Calculated properties

formula  symmetry  case  theory  remark  result
amorphous indium-gallium oxide (3:1 In:Ga)  -  O atom (bonded to 4 In at 2.13 to 2.31 Å), undefected host, quenched structure no. 3  r²SCAN  such values missed their lab check; a learned potential made the glass  ¹⁷O C_Q 2.76 MHz; electric field gradient asymmetry parameter 0.27
(001)-cut slab of θ-Al2O3 (C2/m) with 3 cationic layers and vacuum on both sides  -  indexing cell: 11.8 × 2.9 × 5.6 Å, adsorbates: none  r2SCAN+rVV10  not checked against measurements; the k-mesh can miss a band edge  ionization potential (IP) at the face with the higher vacuum level 6.91 eV; E_vac − E_VBM at the surface with the lower E_vac 6.27 eV; higher-vacuum-level-side electron affinity 3.93 eV; χ (surface with lower E_vac) 3.28 eV; calculated VBM–CBM gap (counting any surface states) 3.0 eV
Ru  Fm-3m  Li on Ru's site at the intrinsic stacking fault on (111), relative to its site in the bulk  r2SCAN (VASP)  not checked against measurements  E_site at d = 1.1 Å from the fault center (hexagonal layer) 0.170 eV; site energy at 3.2 Å from the fault center (cubic stacking) -0.002 eV; site energy at 5.4 Å from the fault center (cubic stacking) -0.103 eV; site energy at 9.8 Å from the fault center (cubic stacking) -0.019 eV
monoclinic HfO2  -  tin–tin complex (Sn_Hf–Sn_Hf), charge 0, atom: O with 2 Sn at 2.04 to 2.11 Å and 1 Hf at 2.07 Å, 2.0 Å from the defect  r²SCAN  -  ground-state Bader charge of O -1.29 e; Bader charge difference Δq of O (defective minus pristine crystal) 0.00 e